DFT results

wurtzite Al0.67Sc0.33N(0001) thin-film capacitor with its top and bottom Al(111) electrodes shorted together, 8 cation planes thick, ordered alloy with zigzag chains of the rarer cation, fcc Al strained to fit the film, abrupt single-domain model, with 1/3 F added for each outermost cation at its top interface, polarized away from the top interface by TASK on r2SCAN+rVV10 geometries (remark: not checked against measurements; an electrode reconstructed) -> out-of-plane electric field E_z inside the film (negative if antiparallel to P) -4.3 MV/cm
ferroelectric Pca2_1 Hf0.5Zr0.5O2(001) film sandwiched between W(110) electrodes under short-circuit conditions, 8 cation planes thick, ordered alloy, bcc W strained to fit the film, abrupt single-domain model, polarization counted from cubic fluorite, with 1/2 O removed and 1/2 F added for each outermost cation at its top interface, polarized away from the top interface by LDA on r2SCAN+rVV10 geometries (remark: not checked against measurements) -> out-of-plane electric field E_z inside the film (negative if antiparallel to P) 2.6 MV/cm
orthorhombic (Pca2_1) ZrO2(001) ferroelectric capacitor with Ti-terminated TiN(111) electrodes at zero bias, abrupt monodomain MFM stack, ferroelectric of 8 cation layers, rs-TiN strained to its lattice, P with respect to cubic fluorite by RPBE on r2SCAN+rVV10 geometries (remark: not checked against measurements; a band edge is near the Fermi level in r2SCAN+rVV10, so carriers may spill into the film) -> out-of-plane electric field E_z inside the film (negative if antiparallel to P) -3.0 MV/cm
a shorted capacitor of polar (Pca21) Hf0.5Zr0.5O2 (001) between Ti-ended TiN(111) electrodes, 8 cation planes thick, ordered alloy, rock-salt TiN strained to fit the film, abrupt single-domain model, polarization counted from cubic fluorite, with 1 O removed for each outermost cation at its top interface, polarized away from the top interface by RPBE on r2SCAN+rVV10 geometries (remark: not checked against measurements; the film became distorted at an interface) -> out-of-plane electric field E_z inside the film (negative if antiparallel to P) -2.9 MV/cm
short-circuited Ta/o-Hf0.5Zr0.5O2/Ta heterostructure (polar Pca2_1 phase, all layers (001)-oriented), 8-cation-layer monodomain ordered-alloy film, abrupt interfaces, body-centered cubic tantalum strained to match, cubic fluorite as the polarization reference by LDA on r2SCAN+rVV10 geometries (remark: not checked against measurements) -> out-of-plane electric field E_z inside the film (negative if antiparallel to P) -1.7 MV/cm
short-circuited WN(0001)/Ga0.67Sc0.33N(0001)/WN(0001) capacitor with a wurtzite film and N-terminated electrodes, 8 cation layers thick, ordered alloy with zigzag minority-cation chains, NiAs-type WN strained to match the film, abrupt interfaces, single domain by LDA on r2SCAN+rVV10 geometries (remark: not checked against measurements; an electrode reconstructed) -> out-of-plane electric field E_z inside the film (negative if antiparallel to P) -2.4 MV/cm
a shorted capacitor of wurtzite Al0.67Sc0.33N (0001) on Ti-ended TiN(111) and under Al(111), 8 cation planes thick, ordered alloy with zigzag chains of the rarer cation, rock-salt TiN and fcc Al strained to fit the film, abrupt single-domain model, polarized toward the top interface by PBEsol on r2SCAN+rVV10 geometries (remark: not checked against measurements; the bottom electrode is strained by up to 5.6%) -> out-of-plane electric field E_z inside the film (negative if antiparallel to P) 2.1 MV/cm
ferroelectric Pca2_1 ZrO2(001) film sandwiched between W(110) electrodes under short-circuit conditions, monodomain film of 8 cation layers, body-centered cubic tungsten strained to match it, abrupt interfaces, cubic fluorite as the nonpolar reference by r2SCAN+rVV10 (remark: not checked against measurements) -> out-of-plane electric field E_z inside the film (negative if antiparallel to P) 0.7 MV/cm
T-phase (P4mm) KNbO3 (001) layer between two grounded Pd (001) contacts, single-domain slab of 16 cation layers, bottom plane NbO2, top plane KO, fcc Pd constrained to the slab's in-plane lattice, abrupt contacts, initially downward polarization spontaneously reversed to upward by RPBE on r2SCAN+rVV10 geometries (remark: not checked against measurements; carriers spilled into the film in r2SCAN+rVV10, so barriers and fields reflect a pinned band edge, not the interface) -> out-of-plane electric field E_z inside the film (negative if antiparallel to P) 1.5 MV/cm
a shorted capacitor of wurtzite GaN (0001) between Re(0001) electrodes, 8 cation planes thick, hcp Re strained to fit the film, abrupt single-domain model by PBEsol on r2SCAN+rVV10 geometries (remark: not checked against measurements; a band edge may be pinned at the Fermi level) -> out-of-plane electric field E_z inside the film (negative if antiparallel to P) 4.8 MV/cm
a shorted capacitor of polar (Pca21) Hf0.5Zr0.5O2 (001) between Mo(110) electrodes, 8 cation planes thick, ordered alloy, bcc Mo strained to fit the film, abrupt single-domain model, polarization counted from cubic fluorite, with 1 O removed for each outermost cation at its top interface, polarized away from the top interface by TASK on r2SCAN+rVV10 geometries (remark: not checked against measurements) -> out-of-plane electric field E_z inside the film (negative if antiparallel to P) 1.1 MV/cm
a shorted capacitor of tetragonal (P4mm) BaTiO3 (001) between RuO2-ended SrRuO3(001) electrodes, 21 cation planes thick, ending in BaO, cubic perovskite SrRuO3 strained to fit the film, abrupt single-domain model by LDA on r2SCAN+rVV10 geometries (remark: not checked against measurements; sensitive to spin; a band edge is near the Fermi level in r2SCAN+rVV10, so carriers may spill into the film) -> out-of-plane electric field E_z inside the film (negative if antiparallel to P) -1.9 MV/cm